| crystal | functional | remark | adatom adsorption energy E_ads (gas-phase atom as zero, negative if bound) [eV] |
|---|---|---|---|
| individual Au atom on an uncovered RuO₂(110) substrate | RPBE | the same calculation in r2SCAN+rVV10 missed its lab check on metal adatoms; the slab's magnetism may be an artefact | -1.146 |
| single Co adatom on Pb-substituted Mo(110) (Pb in 1/4 of the top layer) | RPBE | the same calculation in r2SCAN+rVV10 missed its lab check on metal adatoms; the adatom is metastable, as it's lower once it enters or rearranges the surface; the added element's arrangement is assumed | -3.403 |
| isolated H adatom on Au(100) | PBEsol | not checked against measurements | -2.435 |
| one W atom adsorbed on Cu(100) containing 25 at.% W in the topmost layer | PBEsol | the same calculation in r2SCAN+rVV10 missed its lab check on metal adatoms; a lower site may have been missed; the adatom is metastable, as it's lower once it enters or rearranges the surface; the adatom is partly embedded, or the surface buckles under it; the added element's arrangement is assumed | -7.582 |